compound, case, theory, remark, electric quadrupole coupling constant C_Q of the O-17 nucleus [MHz]
glassy InGaZnO4, "O atom (bonded to 3 In and 1 Zn; 3.67 Å from the defect) at an O vacancy (charge +2; the missing O was bonded to 3 In and 1 Zn; nearest metals In at 2.2 Å, Zn at 2.3 Å, In at 2.4 Å, In at 2.6 Å and Ga at 3.1 Å)", LAK on r2SCAN geometries, such values missed their lab check; a learned potential made the glass, 2.67